First-principles data

Crystal	Symmetry	System	expt.	Theory	Remark	Result
FeSnF5	No. 79	-	-	r2SCAN	-	max. atomic moment 3.90 μ_B; saturation magnetisation μ_0M_s 0.00 T; ferromagnetic stabilization energy relative to the lowest competing magnetic order -41 meV per magnetic atom
Mn3SnC	No. 221	-	-	r2SCAN	-	ΔE_f -0.09 eV/atom
Ac2ThO4Br2	I4/mmm	-	-	HSE06	relaxed again to a c axis 9% longer than its try's	K_HSE06 29 GPa; elastic shear modulus μ at the HSE06 level 23 GPa; elastic modulus E at the HSE06 level 54 GPa
CsHgSbTe3	No. 9	-	-	r2SCAN+rVV10	-	mean atomic volume 36.6 Å3/atom
Si2O3Cl2	R-3	-	-	r2SCAN+D4	-	net magnetic moment μ 0.00 μ_B/atom
BaMgAsF	No. 129	-	-	r2SCAN	-	ΔE_f -2.32 eV/atom
ThPtGe	P63/mmc	no spin	-	r2SCAN+rVV10	-	ρ 12.80 g/cc; cohesive energy E_c 6.72 eV/atom; total DOS at the Fermi energy 0.40 per eV per atom
ZrNi4Cd	No. 166	-	-	r2SCAN	-	ΔE_f -0.27 eV/atom
CsLiS	No. 198	-	-	r2SCAN	-	net magnetic moment μ 0.00 μ_B/atom
KLaAlF7	P212121	-	-	r2SCANh	-	ΔE_f -4.02 eV/atom
MgTe	Pnnm	-	MgTe (wurtzite (B4), P63mc): formation enthalpy -208 kJ/mol (298 K)	r2SCAN+rVV10	-	ΔE_f -0.99 eV/atom
LiFe2F6	No. 150	-	-	HSE06	-	calculated E_g 1.69 eV